At the RPBE level, F diffusion in bulk W (remark: the same calculation in r2SCAN missed its lab check) shows a ΔE_m, F interstitial of 0.33 eV.
According to DFT (r2SCAN), F diffusion along the Σ13 symmetric tilt grain boundary of bcc Mo with boundary plane (431) and tilt axis [1̄11] (remark: this method missed its lab check) has a F interstitial migration barrier along [1̄11] of 0.70 eV and a F interstitial migration barrier along [25̄7] of 1.69 eV.
According to DFT (r2SCAN), GB diffusion of F in the Σ5 (210)[001] symmetric tilt GB of fcc Rh (remark: this method missed its lab check) has a F interstitial migration barrier along [001] of 0.77 eV and a F interstitial migration barrier along [12̄0] of 1.13 eV.